{"formula": "amorphous InGaZnO4", "case": "O atom (bonded to 1 In and 2 Ga; 2.42 Å from the defect) at an O vacancy (charge 0; the missing O was bonded to 3 In and 1 Ga; nearest metals In at 1.5 Å, In at 2.1 Å, Ga at 2.5 Å, In at 2.8 Å and Ga at 3.5 Å)", "xc": "r2SCAN", "remark": "not checked against measurements; a learned potential made the glass; with the core hole its sign may differ", "initial-state contribution to the O 1s binding energy shift from the average over O atoms in the defect-free film [eV]": -0.09, "ΔEB(O 1s, initial state) with respect to the same site in the defect-free cell [eV]": 0.14}